Compound	Case	Theory	Computed widest gap near the Fermi level [eV]	Computed gap between filled and empty levels [eV]
wolframite-type InNbO₄	P incorporated on the In sublattice (P_In), 1/4 substitution	HSE06	2.604	2.604